{"compound": "(001)-oriented polar orthorhombic Hf0.5Zr0.5O2 film (space group Pca2_1) between two short-circuited RuAl(110) electrodes", "system": "8 cation planes thick, ordered alloy, CsCl-type RuAl strained to fit the film, abrupt single-domain model, polarization counted from cubic fluorite, with 1/2 O removed and 1/2 N added for each outermost cation at its top interface, polarized toward the top interface, at the interface that the polarization points toward", "method": "r²SCAN+rVV10", "remark": "not checked against measurements", "area-normalised count of contacts from film oxygen to electrode ruthenium [per nm²]": 2.5, "shortest contact distance between film O and electrode Ru atoms [angstrom]": 2.13, "average O(film)–Ru(electrode) contact distance [angstrom]": 2.17, "area-normalised count of contacts from film nitrogen to electrode ruthenium [per nm²]": 7.6, "shortest contact distance between film N and electrode Ru atoms [angstrom]": 2.14, "average N(film)–Ru(electrode) contact distance [angstrom]": 2.18}
{"compound": "short-circuited RuO2(100)/Hf0.5Zr0.5O2(001)/RuO2(100) capacitor with a polar Pca2_1 film and O-terminated electrodes", "system": "8 cation planes thick, ordered alloy, rutile RuO2 strained to fit the film, abrupt single-domain model, polarization counted from cubic fluorite, with 1/2 N added for each outermost cation at its top interface, polarized toward the top interface, at the interface that the polarization points away from", "method": "r²SCAN+rVV10", "remark": "not checked against measurements", "area-normalised count of contacts from film oxygen to electrode ruthenium [per nm²]": 7.6, "shortest contact distance between film O and electrode Ru atoms [angstrom]": 1.78, "average O(film)–Ru(electrode) contact distance [angstrom]": 1.89, "area-normalised count of contacts from film hafnium to electrode oxygen [per nm²]": 6.3, "shortest contact distance between film Hf and electrode O atoms [angstrom]": 2.15, "average Hf(film)–O(electrode) contact distance [angstrom]": 2.37}
{"compound": "a shorted capacitor of polar (Pca21) ZrO2 (111) between Ru(0001) electrodes", "system": "6 cation planes thick, hcp Ru strained to fit the film, abrupt single-domain model, polarization counted from cubic fluorite, with 1 O removed for each outermost cation at its top interface, polarized away from the top interface, at the interface that the polarization points away from", "method": "r²SCAN+rVV10", "remark": "not checked against measurements", "area-normalised count of contacts from film oxygen to electrode ruthenium [per nm²]": 2.2, "shortest contact distance between film O and electrode Ru atoms [angstrom]": 2.21, "average O(film)–Ru(electrode) contact distance [angstrom]": 2.21, "area-normalised count of contacts from film zirconium to electrode ruthenium [per nm²]": 37.2, "shortest contact distance between film Zr and electrode Ru atoms [angstrom]": 2.56, "average Zr(film)–Ru(electrode) contact distance [angstrom]": 3.14}
{"compound": "a shorted capacitor of polar (Pca21) Hf0.5Zr0.5O2 (111) between Ru(0001) electrodes", "system": "6 cation planes thick, ordered alloy, hcp Ru strained to fit the film, abrupt single-domain model, polarization counted from cubic fluorite, with Mo in place of the metal of the electrode's first plane at its top interface, polarized toward the top interface, at the interface that the polarization points away from", "method": "r²SCAN+rVV10", "remark": "not checked against measurements", "area-normalised count of contacts from film oxygen to electrode ruthenium [per nm²]": 11.0, "shortest contact distance between film O and electrode Ru atoms [angstrom]": 1.99, "average O(film)–Ru(electrode) contact distance [angstrom]": 2.18, "area-normalised count of contacts from film zirconium to electrode ruthenium [per nm²]": 17.7, "shortest contact distance between film Zr and electrode Ru atoms [angstrom]": 2.91, "average Zr(film)–Ru(electrode) contact distance [angstrom]": 3.41}